Computed values

Formula & Space group & System & Theory & Remark & Result & measured \\
\hline
Ga2IBr3 & Cm & - & rVV10 & - & incompressibility 14 GPa & - \\
AlB2N3 & P63mc & biaxially strained by -0.5% in the (0001) plane & PET-OMat-S (machine-learned potential) & - & atomic volume 7 Å³/atom & - \\
BaMgAg2Al & Imm2 & - & HISS & - & electronic density of states near the Fermi level (within about 0.2 eV) 0.468 states/eV per atom & - \\
orthorhombic barium disilicide & Pnma & +1% strain applied along the [001] axis & TASK & - & calculated bandgap energy 1.4 eV & unstrained BaSi2 (orthorhombic BaSi2 type, Pnma): band gap 1.3 eV (300 K, indirect) \\
ScSb3Se2Te4 & R3m & - & mBEEF & doubtful: it includes the strain energy of another functional's geometry & ΔHf -0.5 eV/atom & - \\
Al4AsSb3 & R3m & - & MACE-MPA-0 (machine-learned potential) & - & lowest zone-centre optic mode frequency (negative when imaginary) 43.79 cm^-1 & - \\
CaAuZn2Sn & I4mm & - & PET-MAD-S 1.6 (machine-learned potential) & without LO-TO splitting & top zone-centre optical mode 168 cm^-1 & - \\
MgPb3Sn2Te6 & C2/m & pressure: 4 GPa & PET-OMAD-S (machine-learned potential) & - & atomic volume 29 Å³/atom & - \\